Simulation summary

| compound | space group | method | density of states within about 0.2 eV of the Fermi level [states/eV per atom] |
|---|---|---|---|
| alpha-Sn | - | MS-B86bl | 0.068 |
| Sr2Au3Ge | R-3m | r²SCAN-L | 0.417 |